Calculations on the (11-22) twin boundary in WC-type WC with LAK + Landauer transport (remark: the same calculation in r2SCAN missed its lab check on pure metals' clean boundaries) yield a specific resistance of 5.83 fΩ m², a mean electron reflection probability of 55.1 % and a Landauer conductance per area of 0.09438 ×10¹⁵ S/m².

Calculations on an O atom (bonded to 1 In, 1 Ga and 1 Zn; to 2 In and 1 Ga without the defect; 2.86 Å from the defect) at an O vacancy holding one H (charge -1; as H on metal; the missing O was bonded to 1 In, 1 Ga and 1 Zn; nearest metals Ga at 1.8 Å, Zn at 1.9 Å, In at 2.6 Å, Ga at 2.8 Å and Ga at 3.4 Å) in amorphous InGaZnO4 of low density (5.53 g/cm³) with DFT-r2SCAN (remark: not checked against measurements; a learned potential made the glass; metals trap two of the electrons, and in HSE06 such forms are almost never as stable as charge +1; without the cell's charged background, about 0.2 eV higher per unit of positive charge; with the core hole its sign may differ) yield an initial-state O 1s binding-energy shift (relative to its element's mean in the defect-free film) of 0.04 eV and an initial-state O 1s binding-energy shift (relative to the same atom without the defect) of -0.46 eV.

Calculations on the point defect S$_{\mathrm{Ge}}$ in diamond-cubic germanium (Fd$\bar{3}$m) with DFT-HSE06 (remark: this method missed its lab check) yield a lowest stable charge of 0.00 e.

With LAK on r2SCAN geometries, we obtain for GaN (P63mc) with Te on 2.78% of the N sites (1.2×10²¹ cm⁻³) (periodic array of neutral dopants, at the undoped r2SCAN lattice, no spin-orbit coupling) (remark: not checked against measurements) a Fermi level above the conduction band edge of 1.242 eV.